Nb$_6$RhPd (111) in Pm$\bar{3}$ / the study of adsorption in HSE06+D4 (starting from r²SCAN's structures) / E$_{ads}$ of CO (HSE06+D4): -3.31 eV
ordered Mg$_{0.8}$Hg$_{0.2}$Se (11$\bar{2}$0) in P3m1 / the study of adsorption in HSE06+D4 (starting from r²SCAN+rVV10's structures) / E$_{ads}$ of CO (HSE06+D4): -0.55 eV
CuIn5Te8 in C2, (121) surface, slab: large / the study of adsorption in HSE06+D4 (starting from r²SCAN's structures) / E$_{ads}$ of CO (HSE06+D4): -0.77 eV
Cs$_4$AuCl$_3$ (201) in Cmmm / the study of adsorption in HSE06+D4 (starting from r²SCAN+rVV10's structures) / E$_{ads}$ of CO (HSE06+D4): -0.13 eV
AgTa$_2$Te$_4$ (001) in Pm, slab: large / the study of adsorption in HSE06+D4 (starting from r²SCAN+rVV10's structures) / E$_{ads}$ of CO (HSE06+D4): -0.58 eV
ordered GeSe$_{0.875}$S$_{0.125}$ (001) in P$\bar{1}$ / the study of adsorption in HSE06+D4 (starting from r²SCAN+rVV10's structures) / E$_{ads}$ of CO (HSE06+D4): -0.15 eV
zircon-type HfSiO$_4$ (100) / the study of adsorption in HSE06+D4 (starting from r²SCAN's structures) / E$_{ads}$ of CO (HSE06+D4): -0.55 eV / E$_{ads}$ of H$_2$O (HSE06+D4): -1.11 eV / HSE06+D4 adsorption energy difference (CO minus H$_2$O): 0.56 eV
AgZn$_2$AlSe$_4$ (102) in I$\bar{4}$2m / the study of adsorption in HSE06+D4 (starting from r²SCAN's structures) / E$_{ads}$ of CO (HSE06+D4): -0.66 eV
AlSiS (0001) in R$\bar{3}$m / the study of adsorption in HSE06+D4 (starting from r²SCAN+rVV10's structures) / E$_{ads}$ of CO (HSE06+D4): -0.10 eV
HgGa$_4$Sb$_4$Te (11$\bar{2}$0) in R3m / the study of adsorption in HSE06+D4 (starting from r²SCAN's structures) / E$_{ads}$ of CO (HSE06+D4): -0.45 eV
Rb4AuS in P4/nmm, (001) surface, slab: large / the study of adsorption in HSE06+D4 (starting from r²SCAN+rVV10's structures) / E$_{ads}$ of CO (HSE06+D4): 0.02 eV
Sr2TiPt7As3 in I-4m2, (001) surface / the study of adsorption in HSE06+D4 (starting from r²SCAN's structures) / E$_{ads}$ of CO (HSE06+D4): -1.719 eV